Calculated properties

Within v2-sregTM, a neutral Pd-on-Zr antisite in LaZrPd6 (P4/mmm) (32-atom cell) is found to have a density of states within about 0.4 eV of the Fermi level of 0.464 states/eV per atom.
CdMgTeS (Cm) was studied in PBEsol, where its formation energy equals -0.8 eV per atom.
Zr substituting for Nb in SrNbIr (P4/nmm) (1 in 8) was studied in rev-vdW-DF2 (remark: doubtful: it includes the strain energy of another functional's geometry), where its substitution energy equals -0.7 eV.
A Ca-on-Ba substitution (14-fold site) in SnBa5Ge2 (Fmmm) (substitution level 1/20) was studied in PBEsol, where its substitution energy equals -0.1 eV.
Within PBEsol, the (110) surface of MgZr2Ti (P4/mmm) (8.5 Å film) is found to have a work function of 3.7 eV.
Within PBEsol, a (0 0 1)-oriented surface of NbZr3N3 (Cmcm) (4.6 Å thin film) is found to have a work function of 3.0 eV.
A neutral Ga-on-vanadium antisite defect in full-Heusler GaRu2V (32-site supercell, all Δμ = 0 relative to the elemental phases) was studied in SOGGA (remark: doubtful: it includes the strain energy of another functional's geometry), where its formation energy equals 0.6 eV.
BiYO4 (P2/c) was studied in r²SCAN, where its electron effective mass equals 0.39 electron masses.
HgPb2O2Cl2 (C2/m) was studied in r²SCAN, where its mean distance from Pb to its 3 nearest neighbours equals 2.396 Å.
A sheet of TiCl2 (R3m) (3L) was studied in r²SCAN+rVV10, where its cleavage energy equals 0.3 J/m².
Within WC, the (110) surface of Y2CuTe (Cmcm) (7.9 Å film) is found to have a density of states within about 0.2 eV of the Fermi level of 1.066 states/eV per atom.
Within PET-OMAD-S (machine-learned potential), Zr3SnN (Cmcm) (remark: without LO-TO splitting) is found to have a highest zone-center phonon of 514 cm⁻¹.
Within HSE06, Al2TiHf (P4/mmm) is found to have a density of states within about 0.4 eV of the Fermi level of 0.552 states/eV per atom.
Within HSE06, Ga4Mn3YO12 (Im-3) (remark: not the ground state) is found to have a density of 6.067 g/cm³, a mean distance to the nearest neighbour of 1.952 Å, a lattice constant a of 7.348 Å and a mean distance from Ga to its 6 nearest neighbours of 1.967 Å.
A (0 1 0)-oriented surface of FeMnS3 (P21/m) (11.3 Å thin film) was studied in PBEsol (remark: doubtful), where its mean distance to the nearest neighbour equals 2.183 Å, its distance between the film's outermost nuclei equals 10.16 Å and its shortest distance between two atoms equals 2.084 Å.
A (0001)-oriented surface of Al2Ga2Co3 (R-3m) (19.2 Å thin film) was studied in PET-OMat-S (machine-learned potential), where its surface energy equals 1.2 J/m².